[RPBE//r2SCAN+rVV10] otherwise H-terminated Si(110), reaction Cl* + H* → HCl(g) (recombinative desorption) at two top atoms that surface each other across a trough (Si-Cl and Si-H), cell cross-section 1.25 nm² parallel to the surface (remark: r2SCAN+rVV10 missed its lab check on barriers): reaction barrier = 2.71 eV, Ea,rev (from adsorbed products) = 0.10 eV, overall activation energy, largest rise from any state to a later one, with desorption included = 2.71 eV